Calculated properties

DFT-HSE06 gives a complex of Ca replacing Hf and F replacing O (Ca$_\text{Hf}$–F$_\text{O}$) in monoclinic hafnium oxide (charge 0, spin 1/2, on the O site with 3 Hf at a mean 2.08 Å, about C1 symmetry, nucleus: O with 2 Hf at 2.04 to 2.12 Å, 1 O at 2.13 Å and 1 Ca at 2.35 Å, with the most spin) (remark: this charge is never the stable one) an a$_{iso}$(¹⁷O) of -46.8 MHz, a ¹⁷O anisotropic HFCC A$_{aniso}$ (A∥ = A$_{iso}$ + 2A_aniso) of -97.4 MHz, a quadrupolar coupling constant χ of oxygen-17 of -10.7 MHz, a quadrupole asymmetry parameter of 0.26, a net unpaired spin inside the atomic Voronoi polyhedron of 0.613 electrons and a s-projected spin magnetization within the atom's PAW sphere of 0.010 electrons. PBEsol on HSE06 geometries predicts that a complex of Hf replacing Al and Si replacing Al (Hf$_\text{Al}$–Si$_\text{Al}$) in sapphire (alumina) (charge +1, spin 1/2, about C3 symmetry, nucleus: O with 4 Al at 1.86 to 1.98 Å, 4.95 Å from the atom with the most spin, mean of 3 alike) (remark: this charge is never the stable one) has an a$_{iso}$(¹⁷O) of -3.95 MHz, a ¹⁷O anisotropic HFCC A$_{aniso}$ (A∥ = A$_{iso}$ + 2A_aniso) of -0.87 MHz, a quadrupolar coupling constant χ of oxygen-17 of 2.75 MHz and a net unpaired spin inside the atomic Voronoi polyhedron of 0.005 electrons. PBEsol on HSE06 geometries gives Al on Zr's site next to F on O's site in monoclinic ZrO2 (space group P21/c) (charge +1, spin 1/2, on the O site with 3 Zr at a mean 2.09 Å, about C1 symmetry, nucleus: O with 1 Al at 1.98 Å and 3 Zr at 2.15 to 2.34 Å, 2.68 Å from the atom with the most spin) (remark: a lower, rearranged state exists) an a$_{iso}$(¹⁷O) of -2.04 MHz, a ¹⁷O anisotropic HFCC A$_{aniso}$ (A∥ = A$_{iso}$ + 2A_aniso) of -5.92 MHz, a quadrupolar coupling constant χ of oxygen-17 of 0.96 MHz and a net unpaired spin inside the atomic Voronoi polyhedron of 0.035 electrons. PBEsol on HSE06 geometries predicts that a complex of Ga replacing Hf and Ta replacing Hf (Ga$_\text{Hf}$–Ta$_\text{Hf}$) in ordered Hf$_{0.5}$Zr$_{0.5}$O$_2$ (space group No. 7) (polar orthorhombic phase, Hf and Zr in alternate (001) planes, charge +1, spin 1/2, about C1 symmetry, nucleus: O with 1 Hf at 2.03 Å, 1 Ga at 2.04 Å and 1 Zr at 2.16 Å, 2.53 Å from the atom with the most spin) (remark: a lower, rearranged state exists) has an a$_{iso}$(¹⁷O) of -13.6 MHz, a ¹⁷O anisotropic HFCC A$_{aniso}$ (A∥ = A$_{iso}$ + 2A_aniso) of -26.2 MHz, a quadrupolar coupling constant χ of oxygen-17 of -2.17 MHz and a net unpaired spin inside the atomic Voronoi polyhedron of 0.168 electrons.